Calculated properties

Compound; Case; Functional; Remark; Result
CoCp2 adsorbed on bare amorphous InGaZnO4; undissociated, 0.86 molecules/nm²; HSE06-D3//r2SCAN+rVV10; "not checked against measurements; the gap nearly closes, so it's sensitive to the cell and method; one small patch, and a learned potential made the glass"; adsorption energy (negative if bound) -1.55 eV
the gas-phase ion-pair formation e⁻ + AlMe3(OH2) → AlMe3⁻ + H2O⁺ + e⁻; -; ωB97M-V//ωB97X-D3(BJ); not checked against measurements; thermochemical threshold energy at 0 K 13.33 eV
aqueous conversion of [Co(OH)4(H2O)2]⁻ (octahedral, singlet) to [Co(OH)4]⁻ (tetrahedral, quintet); atom balance closed with H2O(liq); PBE0-D3(BJ)/SMD//B3LYP-D4 with no outer waters; not checked against measurements; standard Gibbs energy change at 25 °C -90.4 kJ/mol
freestanding HfO2 membrane with (111) faces and 5 cation layers, derived from the polar oIII polymorph (Pca2_1); P ∥ c, OH⁻(ads) on the P+ face and H⁺(ads) on the P− face, 1 of each per 45 Å² cell; r2SCAN+rVV10; not checked against measurements; "change from the bulk in the spacing between cation layers 1 and 2 (counted from the polarization's positive face) 0.4 %; change from the bulk in the spacing between cation layers 2 and 3 (counted from the polarization's positive face) -0.2 %; change from the bulk in the spacing between cation layers 3 and 4 (counted from the polarization's positive face) 0.1 %; change from the bulk in the spacing between cation layers 4 and 5 (counted from the polarization's positive face) -0.4 %"